compound	system	method	remark	min. Y-O bond distance [Å]	largest bond length d(Y–O) [Å]	min. Y-F bond distance [Å]	largest bond length d(Y–F) [Å]	bond length between surface Y and adsorbate Cl [Å]
bixbyite Y2O3(111) fluorinated to 3.1 bridge-bonded F atoms nm⁻²	surface Y atom (bonded to 4 O and 2 F, and to Cl of the adsorbate; 0.9 Å below the adsorbate-free surface's top heavy atom) beside reacted SiMe3Cl (split into C3H9Si (on O) and Cl (on Y)), surface coverage 0.52 nm⁻²	r2SCAN+rVV10	other products may be lower	2.11	2.55	2.43	2.48	2.90